Simulation summary

tetragonal FrNaHgS₂ (I4̄m2)
functional: DFT (PBEsol)
lowest optical-branch frequency at the BZ center (negative for an imaginary mode): 35.88 cm^-1